Computed values

When an O atom (neighbours Ga at 1.92 Å (which has 5 O), In at 2.18 Å (4 O), In at 2.35 Å (6 O), In at 2.36 Å (6 O); 4.12 Å from the defect) at an O vacancy with one H 2.5 Å away (charge 0; as H on metal; the missing O was bonded to 2 In and 2 Zn; the metals nearest to the vacant site are In at 2.3 Å, Zn at 2.4 Å, Zn at 2.4 Å, In at 2.8 Å and Zn at 2.9 Å) in amorphous-phase InGaZnO₄ is calculated with HSE06 on r2SCAN geometries (remark: not checked against measurements; a learned potential made the glass; it may ionize in a larger cell; this form is never the stable one in HSE06), the ¹⁷O Fermi contact term is -139 MHz, the ¹⁷O hyperfine tensor eigenvalue closest to zero is -128 MHz, the intermediate-magnitude principal value of the ¹⁷O hyperfine tensor is -129 MHz and the principal ¹⁷O hyperfine coupling constant of largest magnitude is -159 MHz.